| crystal | space group | case | method | remark | result |
|---|---|---|---|---|---|
| BaNb2WO6 | P-62m | - | G₀W₀@r2SCAN (with r2SCAN's spin-orbit coupling added) | - | computed least direct gap by G0W0 with spin-orbit coupling 2.46 eV; computed excess of the least direct gap over the band gap by G0W0 with spin-orbit coupling 0.12 eV |
| strontium pyroantimonate (Sr2Sb2O7) | Fd-3m | - | r2SCAN+rVV10 | - | energy of formation -2.33 eV per atom |
| Cs2SnF4 | Pnma | - | HSE06 hybrid DFT | - | computed band gap 3.23 eV |
| FeSn(BO3)2 | R-3 | - | r2SCAN meta-GGA | - | shear modulus 69 GPa; Young's modulus 181 GPa |
| LiTiWSbO8 | P-421m | - | r2SCAN meta-GGA | - | energy of formation -2.36 eV per atom |
| Hf12O23 | P1 | (001) surface | r2SCAN meta-GGA | may be polar | surface energy 1.53 J/m² |
| TbY2Ni6B6C3 | I4/mmm | - | r2SCAN meta-GGA | - | bulk modulus 195 GPa |
| Ti3SnO8 | P2 | (021) surface | r2SCAN meta-GGA | - | surface energy 1.29 J/m² |